Computed values

[r2SCAN] WSc2Ba3O9 [P-3m1]: softest optical mode frequency at q = 0 (negative if unstable) = 96.79 cm^-1, isotropic average of the lattice thermal conductivity tensor at 300 K = 5.202 W m⁻¹ K⁻¹, 300 K lattice thermal conductivity (LTC) transverse to the c axis = 5.167 W m⁻¹ K⁻¹, c-axis component of the lattice thermal conductivity tensor at 300 K = 5.271 W m⁻¹ K⁻¹, directionally averaged lattice thermal conductivity at 300 K without isotope scattering = 5.215 W m⁻¹ K⁻¹
[MEAM (force field)] Si3C2 [Cm] (remark: doubtful: it relaxed to a cell whose proportions differ from the given one's by over 8%): softest optical mode frequency at q = 0 (negative if unstable) = -224.1 cm^-1
[PBEsol] Al3CuIr2Zr3 [P-62m]: softest optical mode frequency at q = 0 (negative if unstable) = 113.9 cm^-1
[r²SCAN+D4] Sr3BaH4N4 [Imm2]: softest optical mode frequency at q = 0 (negative if unstable) = 89.82 cm^-1, mean high-frequency relative permittivity = 4.106, static refractive index n(0) averaged over directions = 2.026
[HSE06] SnCuBa [P-6m2], keeping the BaAuSn lattice: softest optical mode frequency at q = 0 (negative if unstable) = 87.17 cm^-1
[r2SCAN] Sr3BrCl5 [Amm2], keeping the Ba3BrCl5 lattice: softest optical mode frequency at q = 0 (negative if unstable) = 27.37 cm^-1, mean high-frequency relative permittivity = 2.861, static refractive index n(0) averaged over directions = 1.691
[optPBE-vdW] AlInP2 [R3m]: softest optical mode frequency at q = 0 (negative if unstable) = 44.30 cm^-1
[PBEsol] AgIrMo5Ti [Pmm2]: softest optical mode frequency at q = 0 (negative if unstable) = 89.33 cm^-1
[PBEsol] AgNa3O2 [Ibam]: softest optical mode frequency at q = 0 (negative if unstable) = 100.6 cm^-1, mean high-frequency relative permittivity = 4.112, static refractive index n(0) averaged over directions = 2.028
[Stillinger-Weber (force field)] CdZn4Se2Te3 [R3m], +2% uniaxial strain along [1-100]: softest optical mode frequency at q = 0 (negative if unstable) = 32.51 cm^-1
[PBEsol] Be5Se2Te3 [I-4m2], at p = 3 GPa: softest optical mode frequency at q = 0 (negative if unstable) = 68.82 cm^-1, isotropic average of the lattice thermal conductivity tensor at 300 K = 45.98 W m⁻¹ K⁻¹, 300 K lattice thermal conductivity (LTC) transverse to the c axis = 54.29 W m⁻¹ K⁻¹, directionally averaged lattice thermal conductivity at 300 K without isotope scattering = 68.96 W m⁻¹ K⁻¹
[PBEsol] CdLaSi [I4_1md], keeping the LaAgSi lattice: softest optical mode frequency at q = 0 (negative if unstable) = 67.85 cm^-1